Computed values

| formula | system | method | remark | result |
|---|---|---|---|---|
| fluorite calcium difluoride | Pd interstitial (Pd$_{\mathrm{i}}$) | DD-RSH-CAM | a lower state may be missing; this method missed its lab check on levels | zero-phonon transition energy for electron capture by the q = +2 defect 7.29 eV; reorganisation energy λ for electron capture by a centre of charge +2 2.37 eV; mean phonon energy ħω for electron capture at q = +2 54 meV; lower limit of the Huang-Rhys parameter for electron capture at q = +2 43.8; classical energy barrier to non-radiative electron capture by the defect in charge state +2 2.56 eV; free-to-bound emission peak (radiative electron capture, initial q = +2) 4.92 eV |
| adsorbate-free W$_{2}$N(001) (tetragonal, β-Mo$_{2}$N prototype) | ordered monolayer of the thiol C10H5F17S (R-SH → RS* + ½ H2, R = 1H,1H,2H,2H-perfluorodecyl) | BEEF-vdW on rev-vdW-DF2 geometries | not checked against measurements; the uncoated surface has a lower, rebuilt form; a small difference, which magnifies errors | ΔE per added molecule (2.18 → 2.73 molecules/nm², ΔE < 0 favorable) -3.2 eV; ΔE per added molecule (2.73 → 3.64 molecules/nm², ΔE < 0 favorable) -2.5 eV |